First-principles data

According to LDA, ordered Hf0.5Zr0.5IBrCl (C2) (remark: doubtful: it includes the strain energy of another functional's geometry) has an energy of mixing ΔE_mix (reference states: HfZrI4Cl2 and HfZrBr4Cl2, both in space group C2) of 1.115 meV/atom.